Simulation summary

| Compound | Space group | Theory | Result |
|---|---|---|---|
| CoFeZr₄ | I422, no. 97 | r2SCAN, from the optical spectrum | Drude plasma frequency 2.71 eV |
| CuHg2AlSe4 | I-4 | r2SCAN | cell volume per atom 25.2 Å3/atom |
| GaZnLuO₄ | R3m, no. 160 | r2SCAN0 | optical dielectric constant 3.51; frequency of the softest optical mode at the Brillouin-zone center 89 1/cm; ω_max(Γ) with LO–TO splitting 723 1/cm |
| Ca2Al2Se5 | P-3m1 | r2SCAN+rVV10 | bulk modulus 37 GPa |
| Ti₃Mg | P6₃/mmc, no. 194 | r2SCAN | total magnetic moment per atom 0.00 Bohr magnetons per atom |
| ZnBaF₄ (010) | Cmc2₁, no. 36 | r2SCAN+rVV10 | valence band maximum below the vacuum level 7.58 eV |
| TaSe | R-3m | r2SCAN+rVV10 | density ρ 10.27 g cm⁻³; energy above the convex hull of competing phases 62 meV/atom; cohesive energy per atom 6.21 eV/atom; DOS at EF 0.34 per eV per atom |
| Al₅Cu₂Ac | Immm, no. 71 | r2SCAN | total magnetic moment per atom 0.00 Bohr magnetons per atom |
| AlNdCaO₄ (110) | I4mm, no. 107 | r2SCAN+rVV10 | surface energy γ 1.69 J m-2 |
| Cd₂HgTe₃ | Cc, no. 9 | AMSET without the carriers' screening of phonons (r2SCAN's bands fitted to HSE06's, with spin-orbit coupling) | hole mobility at 300 K (AMSET) 50 cm²/(V s); AMSET-calculated p-type power factor maximized over carrier concentration at 300 K 7.4 μW/(cm K²); Seebeck coefficient calculated with AMSET at 300 K and a hole concentration of 10¹⁹ cm⁻³ 270 uV/K; dimensionless figure of merit at 300 K, optimized over hole concentration, for an assumed phonon thermal conductivity 0.18; AMSET-calculated p-type mobility at 300 K along the axis with the second-highest mobility 50 cm²/(V s); polar optical phonon scattering rate of holes in the pure crystal at 300 K 68.5 per ps |
| Al₂ZnS₄ | Fd-3m, no. 227 | time-dependent r2SCAN | TDDFT principal electron energy-loss peak position 19.7 eV |
| CrYO₄F | C2/m, no. 12 | HSE06 | calculated electronic band gap 3.78 eV |